First-principles data

wurtzite ZnO [P63mc], Ag on Zn's site next to a vacancy of Zn, charge +1, spin 1, about C1 symmetry by PBEsol on HSE06 geometries (remark: the ground state is unsure) → net spin on all the Ag atoms 0.00 electrons, net spin on all the O atoms 1.72 electrons, net spin on all the Zn atoms 0.28 electrons
alpha-aluminum(III) oxide, Ag incorporated on the Al sublattice, q = +1, S = 1/2, approximately C1 symmetry by r2SCAN on HSE06 geometries → net spin on all the Ag atoms 0.34 electrons, net spin on all the Al atoms 0.00 electrons, net spin on all the O atoms 0.66 electrons
cubic C (carbon) [#227], substitutional Ag, defect charge +2, electron spin 1/2, point symmetry close to C_3v by PBEsol on HSE06 geometries → net spin on all the Ag atoms 0.14 electrons, net spin on all the C atoms 0.86 electrons